Calculated properties

monoclinic SrN3Br (space group #11) | r2SCAN+D3(BJ) | formation energy from the elements -0.99 eV per atom
hexagonal Na3Sr3AsSb2 (space group #189) | rVV10 | formation energy from the elements -0.87 eV per atom
tetragonal NaBa4CuC2O10 (space group #121) | PBEsol+DMFT | computed E_g 2.23 eV
monoclinic Ag2Sc2S3Se (space group #5), biaxially strained by -1% in the (001) plane | HSE | computed minimum vertical band gap 3.064 eV